Calculations on a 5-layer stack of BN in Ab Ba Ac Ca Ac stacking (sites lettered from the bottom, anions in capitals) with rev-vdW-DF2 with spin-orbit coupling (remark: not checked against measurements) yield a valence band edge vs. the vacuum level above the top surface (at 0.95 of the way along Γ→K) of -5.897 eV, a wavefunction weight on layer 1 from the bottom at the valence band edge Ev of 63 %, a wavefunction weight on layer 2 from the bottom at the valence band edge Ev of 37 %, a wavefunction weight on layer 3 from the bottom at the valence band edge Ev of 0.00 %, a wavefunction weight on layer 4 from the bottom at the valence band edge Ev of 0.00 % and a wavefunction weight on layer 5 from the bottom at the valence band edge Ev of 0.00 %.
Calculations on a 5-layer MoSe2 slab with the stacking sequence AbA-BcB-CaC-AbA-BcB (anion positions in capital letters, lowest atomic plane first) with DFT (LDA) (remark: not checked against measurements) yield a valence band edge Ev relative to the vacuum above the top surface of -5.272 eV and an energy of the conduction band bottom with the top-side vacuum level set to zero of -4.518 eV.
With rev-vdW-DF2 with spin-orbit coupling, we obtain for a parallel heterobilayer of SnS2 on HfS2 with AbC BcA stacking (atomic planes listed from the bottom, A/B/C for anions, layers strained to share one in-plane unit cell) (remark: not checked against measurements) a VBM at Γ relative to the vacuum level above of -6.571 eV, a wavefunction weight on layer 1 from the bottom at the valence band edge Ev of 99 %, a wavefunction weight on layer 2 from the bottom at the valence band edge Ev of 1 %, a vacuum-aligned CBM at M (top-side vacuum reference) of -5.526 eV, a fraction of the CBM probability density in layer 1 from the bottom of 46 % and a fraction of the CBM probability density in layer 2 from the bottom of 54 %.
With optB86b-vdW, we obtain for a 6-layer WSe2 slab with the stacking sequence AbA BcB AbA BcB AbA BcB (anion positions in capital letters, lowest atomic plane first) (remark: not checked against measurements) a valence band edge Ev relative to the vacuum above the top surface of -5.062 eV and an energy of the conduction band bottom with the top-side vacuum level set to zero of -4.000 eV.
With rev-vdW-DF2, we obtain for 1L-WS2 on polar 1L-CuGaP2Se6 (2×2 overlayer on a 1×1 polar substrate strained to fit, Cu side up, substrate P↑ (toward WS2)) (remark: not checked against measurements) a valence band edge Ev relative to the vacuum above the top surface of -5.666 eV and an energy of the conduction band bottom with the top-side vacuum level set to zero of -4.715 eV.
Calculations on monolayer SnS in the SnS-type structure (εxx = εyy = -4%, geometry optimized from a polar structure) with HSE06 on r2SCAN+rVV10 geometries (remark: not checked against measurements) yield a valence band maximum relative to the vacuum above (at 0.74 of the way from Γ to X) of -4.824 eV and a vacuum-aligned CBM at the Gamma point (top-side vacuum reference) of -2.958 eV.
With optB86b-vdW, we obtain for a parallel bilayer of CdI2-type ZnCl2 on H-MoTe2 in AbA CaB stacking (atomic planes listed from the bottom, A/B/C for anions, layers strained to share one in-plane unit cell) (remark: not checked against measurements) a valence band edge Ev relative to the vacuum above the top surface of -4.897 eV and an energy of the conduction band bottom with the top-side vacuum level set to zero of -3.764 eV.
With rev-vdW-DF2, we obtain for a MoS2/WS2/WS2 van der Waals heterostructure (bottom/middle/top) in the AbA/BaB/AbA configuration (atomic planes listed from the bottom, A/B/C for anions, layers strained to share one in-plane unit cell) (remark: not checked against measurements) a valence band edge Ev relative to the vacuum above the top surface of -5.465 eV and an energy of the conduction band bottom with the top-side vacuum level set to zero of -4.396 eV.
Calculations on a bilayer of H-MoSTe (Te-Mo-S from the bottom) on WSe2 in AbA BcB stacking (atomic planes listed from the bottom, A/B/C for anions, layers strained to share one in-plane unit cell) with rev-vdW-DF2 with spin-orbit coupling (remark: not checked against measurements) yield a valence band edge vs. the vacuum level above the top surface (at 0.06 of the way along Γ→K) of -6.152 eV, a wavefunction weight on layer 1 from the bottom at the valence band edge Ev of 2 %, a wavefunction weight on layer 2 from the bottom at the valence band edge Ev of 98 %, a conduction band minimum at 0.56 of the way along Γ–K relative to the top vacuum level of -5.327 eV, a fraction of the CBM probability density in layer 1 from the bottom of 71 % and a fraction of the CBM probability density in layer 2 from the bottom of 29 %.
Calculations on 7L WS2 (AbA BcB CaC AbA BcB CaC AbA) (anion positions in capital letters, lowest atomic plane first) with rev-vdW-DF2 with spin-orbit coupling (remark: not checked against measurements) yield a VBM at Γ relative to the vacuum level above of -5.447 eV, a wavefunction weight on layer 1 from the bottom at the valence band edge Ev of 0.00 %, a wavefunction weight on layer 2 from the bottom at the valence band edge Ev of 0.00 %, a wavefunction weight on layer 3 from the bottom at the valence band edge Ev of 2 %, a wavefunction weight on layer 4 from the bottom at the valence band edge Ev of 9 % and a wavefunction weight on layer 5 from the bottom at the valence band edge Ev of 29 %.
Calculations on a bilayer of MoSSe (Se-Mo-S from the bottom) on MoSSe (S-Mo-Se from the bottom) in AbA BcB stacking (sites lettered from the bottom, anions in capitals) with optB86b-vdW (remark: not checked against measurements) yield a valence band edge Ev relative to the vacuum above the top surface of -6.057 eV and an energy of the conduction band bottom with the top-side vacuum level set to zero of -4.749 eV.
Calculations on parallel-stacked bilayer InSe in the AbbA BccB configuration (+4% in-plane biaxial strain, sites labeled bottom to top, uppercase for anions and lowercase for cations) with optB86b-vdW (remark: not checked against measurements) yield a valence band edge Ev relative to the vacuum above the top surface of -5.663 eV and an energy of the conduction band bottom with the top-side vacuum level set to zero of -5.218 eV.